formula & system & method & remark & relative site energy versus the average O site (q = +1) [eV] \\
\hline
hydrogen interstitial defect in amorphous In-Ga-Sn oxide of metal composition In:Ga:Sn = 4:1:1 & mean over O sites coordinated by 2 In and 1 Ga & r²SCAN & a learned potential made the glass; not checked against measurements & -0.19 \\